Simulation summary

silicon interstitial close to the SiO₂/Si₃N₄ interface, depth 4.9 Å in amorphous SiO₂ measured from interface 2, bonds to 3 O in the +4 charge state and to 1 O and 2 Si in the -2 state by TASK (remark: one site in one model; shallow levels aren't counted; includes a wider rearrangement of the stack; probably a metastable form; the defect moves or rebonds away from this site; its depth differs with its charge) → stable charge with the Fermi level at the VBM of amorphous Si3N4 3 e
V_N near the a-Al₂O₃/a-Si₃N₄ interface, z = 3.1 Å into a-Si₃N₄ (z = 0 at interface 2), bonding neighbors: 3 Si by TASK (remark: one site in one model; shallow levels aren't counted) → stable charge with the Fermi level at the VBM of amorphous Si3N4 1 e, stable charge with the Fermi level at the CBM of amorphous Si3N4 -1 e